DFT results

Within DFT-r2SCAN, Sn₇Si₂C₃ in No. 156 (at 4 GPa) is found to have a V/N of 20.0 Å^3/atom.

Al₂LuYO₆ in No. 164 (-1% uniaxial strain along [1-100]) was studied in DFT-PBEsol, where its V/N equals 11.4 Å^3/atom.

Within DFT-r2SCAN, LaCoSn in P4/nmm (remark: doubtful) is found to have a V/N of 24.9 Å^3/atom.

Within DFT-r2SCAN, Mo₂TaSi₃C₆ in No. 156 is found to have a V/N of 11.8 Å^3/atom.

Within DFT-r2SCAN, CuCd₅ in No. 65 is found to have a V/N of 19.6 Å^3/atom.

Within DFT-r2SCAN, MoVB₂ in No. 2 is found to have a V/N of 9.7 Å^3/atom.

Within r2SCAN+rVV10, Sn₂WS₅Se in No. 156 is found to have a V/N of 21.8 Å^3/atom.

Within DFT-PBEsol, YBaLiICl₅ in No. 1 is found to have a V/N of 29.8 Å^3/atom.